## CoSi2 in Fm-3m, dissolved Cu, rich limits set by the pure elements or spontaneous vacancies, ignoring other compounds
optB86b-vdW on r2SCAN geometries results
remark: the same calculation in r2SCAN missed its lab check; this route is in doubt
equilibrium activation energy for diffusion by the Co vacancy mechanism, relative to its most stable site (Co-rich limit): 5.23 eV
Q (V_Si mechanism, equilibrium, Co-rich, from the most stable site): 2.85 eV
Q (V_Co mechanism, equilibrium, Si-rich, from the most stable site): 3.31 eV
equilibrium activation energy for diffusion by the Si vacancy mechanism, relative to its most stable site (Si-rich limit): 4.96 eV